First-principles data

compound, space group, functional, result
monoclinic BiLuSe3, No. 12, r²SCAN+rVV10, density 7.17 g/cm³; cohesive energy 4.23 eV/atom
tetragonal MgLaSi2, No. 141, r²SCAN, volume 21.6 Å³ per atom